First-principles data

Compound & Symmetry & Case & Functional & Remark & Result \\
\hline
Nb3CoC4 & Pm-3m & - & r²SCAN & doubtful: the cell and its end members may not have kept one structure & energy of mixing from NbC and CoC in the Fm-3m structure 60.60 meV/atom \\
Mg$_{2}$Pb$_{3}$S$_{3}$Se$_{2}$ & R$\bar{3}$m, #166 & (11$\bar{2}$0)-oriented surface, 6.0 Å slab & PET-MAD-S 1.6 (machine-learned potential) & - & surface energy 0.60 J/m² \\
MgMnAu14 & P4/mmm & - & LDA & - & density of states within about 0.4 eV of the Fermi level 0.353 states/eV per atom; spin polarisation near the Fermi level -18.20 %; largest spin moment on one atom 4.101 μB \\
SrPdP & I4$_{1}$md, #109 & boron-on-phosphorus substitution (BP), substituted fraction x = 1/10 & SevenNet-0 (machine-learned potential) & - & substitution energy 1.89 eV \\